DFT results

With r2SCAN, we obtain for LiGdSe2 (I41/amd) a closest Gd–Se contact distance of 2.86 Å and a closest Li–Se contact distance of 2.86 Å.
Calculations on Tb₆RhBr₁₀ (P-1, #2) with r2SCAN+rVV10 yield an energy separation between the spin-up and spin-down valence band maxima of 0.06 eV and an opposite-spin CBM relative to the overall CBM of 0.60 eV.
Calculations on LaRh3As2 (C2/m) with r2SCAN yield a worst-axis resistivity scaling figure of merit ρ_0 × λ of 81.3 ×10⁻¹⁶ Ω m².
Calculations on MnAuBr₆ (C2/m, #12) with r2SCAN+U+rVV10 shifted to the HSE06 gap yield a computed blueshift of the absorption onset from the bandgap of 0.18 eV, an energy at which direct absorption first reaches 10 per micrometre of 1.66 eV and a limiting efficiency of a 0.5-micrometre-thick solar cell based on the direct absorption spectrum of 27.6 %.
Calculations on La₂CuRhO₆ (P2₁/m, #11) with r2SCAN+U yield a total magnetic moment per atom of 0.10 μB/atom.
With r2SCAN+rVV10 shifted to the HSE06 gap, we obtain for LiTlSr₂Br₆ (R3, #146) an index of refraction at 589 nm for light polarized perpendicular to the c-axis of 1.87 and a refractive index n_c at 589 nm of 1.85.
With r2SCAN, we obtain for Ba₃LaTc₂O₉ (P6₃/mmc, #194) a 5p orbital population per Ba atom (occupied states) of 5.9, an E_F-referenced center of mass of the occupied Ba 5p partial DOS of -12.46 eV, a 5d orbital population per La atom (occupied states) of 1.3, an E_F-referenced center of mass of the occupied La 5d partial DOS of -3.86 eV, a 4f orbital population per La atom (occupied states) of 0.3 and an E_F-referenced center of mass of the occupied La 4f partial DOS of -2.95 eV.
With r2SCAN, we obtain for Ba₆IrAu₂ (Pnnm, #58) a closest Ba–Ir contact distance of 3.05 Å and a closest Ba–Au contact distance of 3.29 Å.
Calculations on BaLa₄Cu₅O₁₂ (P4/m, #83) with r2SCAN yield an elastic constant C11 of 199 GPa, an elastic constant C12 of 90.9 GPa, an elastic constant C13 of 86.2 GPa, an elastic constant C33 of 264 GPa, an elastic constant C44 of 30.5 GPa and an elastic constant C66 of 69.2 GPa.
With r2SCAN with spin–orbit coupling, we obtain for Sr3GeN3 (R-3) a magnitude of the valence-band spin splitting of 0.00 meV, a valence-band spin-splitting strength α_v of 0.00 eV Å, a conduction-band spin splitting Δ_c of 0.00 meV and a coefficient α of the linear-in-k spin splitting in the conduction band of 0.00 eV Å.
Calculations on LiWSb₂O₈ (Cmmm, #65) with r2SCAN+U yield an electron band mass of 0.42 m_e.
Calculations on Ni8PdS8 (Fm-3m) with r2SCAN yield a g(E_F) of 0.90 per eV per atom.
Calculations on Ba3YTi2O8 (P-1) with r2SCAN+U shifted to the HSE06 gap yield a long-wavelength limit of the optical refractive index n_∞ of 2.24, a high-frequency dielectric constant of 5.01, a real refractive index (589 nm) of 2.00, a birefringence in the long-wavelength limit of 0.237, a Δn at 589 nm of 0.564 and an energy at which direct absorption first reaches 1 per micrometre of 1.08 eV.
With r2SCAN, we obtain for Ca₆GeSi₂ (Immm, #71) a g(E_F) of 0.16 per eV per atom.
With r2SCAN, we obtain for Ba₂SrSc₂O₆ (I4/mmm, #139) a density-of-states mass of conduction electrons of 2.4 m_e, a 300 K effective density of conduction-band states N_C of 9.6e+19 per cm³, a spacing of the two lowest CBs of 1.38 eV, an effective mass of holes of 1.4 m_e, a DOS effective mass m*_DOS (holes) of 2.4 m_e and an effective density of states in the valence band at 300 K of 9.5e+19 per cm³.
With r2SCAN, we obtain for LaInAl (Pnma, #62) an average atomic basin volume of lanthanum from Bader analysis of 25.4 Å³, an average atomic basin volume of indium from Bader analysis of 30.8 Å³ and an average atomic basin volume of aluminum from Bader analysis of 22.3 Å³.